DFT results

PBEsol predicts that a (111) slab of Cs2GeCl6 (caesium hexachlorogermanate) in Fm-3m (17.7-Å-thick slab) has an electron affinity of 4.31 eV.

r2SCAN gives Hf3Co2Si3 in Cmcm a formation energy of -0.82 eV per atom.

PBEsol gives the Al3PAs2(11-20) surface in P3m1 (5.9-Å-thick slab) a computed smallest direct gap of 0.372 eV.

PBEsol predicts that Ni substituting for Fe in ilmenite TiFeO3 in R-3 (1 in 8) has a lattice constant a of 5.015 Å, a lattice constant c of 13.86 Å, a mean distance from the doped site to its 6 nearest neighbours of 2.062 Å and a change in volume per atom of -0.131 %.

r2SCAN gives La3YN4 in Pm-3m a density of 6.585 g/cm³, a mean distance to the nearest neighbour of 2.606 Å, a lattice constant a of 5.212 Å, a mean distance from La to its 6 nearest neighbours of 2.606 Å and a mean distance from Y to its 6 nearest neighbours of 2.606 Å.

PBE predicts that the (0001) surface of HfC in P63/mmc (9.3 Å film) has a mean distance to the nearest neighbour of 2.221 Å, a distance between the film's outermost nuclei of 6.811 Å and a shortest distance between two atoms of 2.219 Å.

MACE-MPA-0 (machine-learned potential) predicts that HfMoN2 in P-6m2 has a volume of 11.0 Å³ per atom.

LDA predicts that Pb3CdSn2TeSe5 in Cmmm has a density of states within about 0.4 eV of the Fermi level of 0.084 states/eV per atom.

r2SCAN gives the (100) surface of TiVCo2Si2 in Pmn21 (7.2 Å film) a work function of 4.59 eV.

rev-vdW-DF2 gives a two-dimensional structure of WSeTe in P63mc (2-layer) (remark: doubtful) an electron affinity of 4.68 eV.

PBEsol gives the neutral oxygen vacancy (next to 2 Si) in TiSi2O6 in C222 (36-atom supercell, elemental reference states) (remark: doubtful) a formation energy of 5.57 eV.

PET-OMat-S (machine-learned potential) gives Cs2SnGeBr4Cl2 in Pmmm a formation energy of -1.38 eV per atom.